{"compound": "(Mg, Si)-codoped w-GaN with Mg on 8.33% and Si on 8.33% of cation sites", "system": "zero pressure, one Ga40Mg4Si4N48 SQS, single-domain state", "method": "r²SCAN+rVV10", "remark": "this method missed its lab check", "piezoelectric tensor component d33 [pm/V]": 2.9, "piezoelectric tensor component d31 [pm/V]": -1.5, "piezoelectric tensor component d15 [pm/V]": -3.3, "d33,f with in-plane substrate clamping, along c [pm/V]": 2.13}
{"compound": "α-quartz SiO2(0001) with a geminal silanol density of 9.7 nm⁻²", "system": "surface O atom (bonded to Si, and to Hf of the adsorbate; accepting an H bond from O; 0.3 Å above the adsorbate-free surface's top heavy atom) beside reacted Hf(NEtMe)4 (turned into C12H33HfN4 (with H from the slab, on O)), adsorbed at an areal density of 0.70/nm²", "method": "r²SCAN+rVV10", "remark": "other products may be lower", "d(O–Si) [Å]": 1.61, "r(O_surf–Hf_ads) [Å]": 2.22, "r(H···A) as hydrogen-bond acceptor from O–H [Å]": 1.62}
{"compound": "Ru(0001) surface carrying 4.0 adsorbed hydrogen atoms per nm², with no termination before adsorption", "system": "in-plane supercell area: 0.76 nm2", "method": "r²SCAN+rVV10", "remark": "this method missed its lab check on level shifts", "work function [eV]": 5.10, "work function change relative to the unmodified surface [eV]": 0.03}
{"compound": "organosilicate glass (SiCOH) with CH3/Si = 2/3 (Si27C18O45H54 model)", "system": "one Ar atom, bottleneck geometry for a single cell: centre to nearest atom of the empty glass 1.77 Å, shortest guest–glass separation Ar···H 2.46 Å", "method": "transition-state theory on r²SCAN+rVV10", "remark": "not checked against measurements; the glass is a bond-switching model; what the saddle joins is unconfirmed; the top is approximate, as no saddle converged; uncertain by an order of magnitude or more; a real film may be far more permeable", "log10 of that cell's dilute-gas permeability in mol/(m s Pa) at 25 °C": -16.5, "log10 of that cell's dilute-gas permeability in mol/(m s Pa) at 200 °C": -15.4, "log10 of that cell's dilute-gas permeability in mol/(m s Pa) at 400 °C": -14.8}
{"compound": "bond cleavage in Si3H8* giving SiH3SiHSiH3* + H* on Si-terminated C54-TiSi2(111) after preadsorption of 10.3 Cl atoms nm⁻²", "system": "periodic surface cell of 1.36 square nanometres", "method": "harmonic transition-state theory on r²SCAN+rVV10//rev-vdW-DF2", "remark": "the same calculation in rev-vdW-DF2 missed its lab check on clean surfaces' barriers; the layer has a lower arrangement that the search missed; the surface itself rearranges; counts from the reactant's rearranged layer; the top may be too high, as its layer is in a higher form than the reactant's; may include a further rebuilding of the surface", "base-10 logarithm of the reaction probability per incident gas molecule at 300 °C, if not blocked by the layer": -21.3}
{"compound": "monoclinic HfO2", "space_group": "P21/c", "system": "Zr on Hf's site next to a vacancy of O, charge +2, on the O site with 3 Hf at 2.04 to 2.14 Å, atom: Zr with 6 O at 2.03 to 2.21 Å, part of the defect", "method": "r²SCAN ΔSCF", "remark": "such values missed their lab check, which had only other elements", "initial-state component of the Zr 3d XPS chemical shift, referenced to zirconium substituting for hafnium in the 0 charge state [eV]": 0.60}
{"compound": "the gas-phase ligand exchange TiCl4 + AlH3 → TiHCl3 + AlH2Cl", "method": "collision-limit rate theory on ωB97M-V//ωB97X-D3(BJ)", "remark": "not checked against measurements; no saddle was found, and the real rate may be far lower", "base-10 logarithm of an upper limit to the limiting high-pressure rate constant k∞ in cm³ molecule⁻¹ s⁻¹ at 100 °C": -9.4, "base-10 logarithm of an upper limit to the limiting high-pressure rate constant k∞ in cm³ molecule⁻¹ s⁻¹ at 200 °C": -9.3, "base-10 logarithm of an upper limit to the limiting high-pressure rate constant k∞ in cm³ molecule⁻¹ s⁻¹ at 300 °C": -9.3, "base-10 logarithm of an upper limit to the limiting high-pressure rate constant k∞ in cm³ molecule⁻¹ s⁻¹ at 400 °C": -9.2}
{"compound": "gaseous GeH2Br", "system": "name: bromogermyl radical", "method": "binary-encounter-Bethe (BEB) theory on Hartree-Fock orbitals with an ωB97M-V threshold", "remark": "not checked against measurements", "maximum total electron-impact ionization cross section [Å²]": 8.47, "electron energy at which the ionization cross section peaks [eV]": 58}